* 1L-ZrNBr/1L-MoSe2: r2SCAN+rVV10 binding energy between the layers 15.03 meV Å⁻², d_int 3.554 Å, interface dipole Δ -0.072 eV
* I-4 Ni3P(100) on C2/c Li3TaO4(001): r2SCAN+rVV10 with HSE06 band edges (remark: this method failed a lab check: a barrier's change between two metals on one substrate) n-type Schottky barrier height 2.38 eV, p-type Schottky barrier height 3.78 eV
* orthorhombic Sb2S3(101) on tetragonal Ga2Te5(101): r2SCAN+rVV10 with HSE06 band edges valence band offset ΔE_v (positive if lower in the substrate) -1.04 eV, conduction band offset ΔE_c (positive if lower in the substrate) -0.75 eV
* Os(0001) on Zr-ended SrZrO3(010) (orthorhombic perovskite structure): r2SCAN+rVV10 (remark: this method failed a lab check: a work of adhesion's change between two substrates) work of separation 1.58 J/m2, metal–substrate work of adhesion W_a (not exceeding 2σ_metal) 1.58 J/m2, Young–Dupré contact angle 124 °